Measurements on K3Sb (hexagonal, P63/mmc) find a band gap of 1.1 eV (n-type photocathode). At the HSE06@PBE level, the hexagonal potassium antimonide (0001) surface (slab thickness = 16.0 Å) shows a calculated VBM–CBM gap of 1.00 eV. At the r2SCANh level, the La3YO6 (11-20) surface in P3m1, #156 (slab thickness = 3.8 Å) shows an ionization energy of 4.80 eV. According to PBEsol, the NbVC (11-20) surface in P3m1, #156 (slab thickness = 7.5 Å) has a mean nearest-neighbour (NN) spacing of 2.012 Å, a geometric slab thickness excluding atomic radii of 5.968 Å and a minimum interatomic distance of 1.935 Å. According to PET-OMAD-S (machine-learned potential), the alpha-strontium disilicide (001) surface (slab thickness = 8.2 Å) has a surface energy per unit area of 0.81 J/m².